HfZr5N6 (P-6m2) | GGA-PBEsol | a-axis length 3.153 Å | c-axis lattice parameter 16.28 Å | density ρ 8.515 g/cm3 | mean nearest-neighbour distance 2.268 Å
CoRh (P3m1) | LDA | D(E) averaged from about 0.2 eV below to about 0.2 eV above E_F 1.450 states/eV per atom | spin polarisation in the vicinity of the Fermi level -10.29 % | highest spin moment of any atom 1.620 μ_B
CdHfSi2O7 (C2) | GGA-PBEsol | average volume per atom 12.2 Å³ per atom
PtAgCuAl (Pmmm), +1% equibiaxial strain in (001) | EAM (force field) (remark: doubtful: it relaxed to a cell whose proportions differ from the given one's by over 8%) | average volume per atom 14.7 Å³ per atom
AgAlB4C4 (P2/m), +0.5% uniaxial deformation along [001] | GGA-PBE | maximum first-shell C–neighbour separation r_max 1.639 Å | mean lateral strain ε_lat -0.115 %
W2Co2CuAl3 (Pmmm), 4 GPa | GGA-PBEsol | D(E) averaged from about 0.2 eV below to about 0.2 eV above E_F 0.756 states/eV per atom
Hf3GeO8 (Amm2) | MACE-MPA-0 (machine-learned potential) | average volume per atom 11.1 Å³ per atom
ordered W0.5Mo0.5Se2, isolated sheet, in the unit cell of WMoS4 | r²SCAN+rVV10 | calculated VBM–CBM gap 1.50 eV